Computed values

| crystal | case | functional | remark | result |
|---|---|---|---|---|
| hydroxylated anatase TiO2(001) surface (4.7 terminal OH/nm²) | surface Ti atom (bonded to 4 O, and to O of the adsorbate; 1.5 Å below the adsorbate-free surface's top heavy atom) beside reacted butanal (turned into C4H9O2 (with OH from the slab, on Ti)), coverage 0.78 per nm² | HSE06 ΔSCF on r2SCAN+rVV10 geometries | the real surface's full reconstruction is left out; its calibration, in a metal, may not carry over; other products may be lower; less sure for a transition metal in a compound | Ti 2p3/2 BE (vs. E_vac of the adsorbate-free surface, one-point calibration to experiment) 463.38 eV |
| bare TiN(100) | surface Ti atom (bonded to 5 N, and to S of the adsorbate; 0.4 Å above the adsorbate-free surface's top heavy atom) beside adsorbed atomic S, coverage 0.86 per nm² | PBEsol ΔSCF on r2SCAN+rVV10 geometries | its lab check passed, but had no case like this; its calibration, in a metal, may not carry over; a bond of the surface opens | binding energy of the Ti 2p3/2 photoemission line (zero at the Fermi level, calibrated using one measured line) 455.07 eV |